First-principles data

| compound | space group | method | reciprocal of the direction-averaged inverse hole effective mass [m0] |
|---|---|---|---|
| orthorhombic Hf₂SiGeO₈ | Imm2, #44 | DFT (LDA) | 1.689 |